When CsKMg2Sb2 (P4mm) is calculated with LDA, the V/N is 32.4 A^3/atom.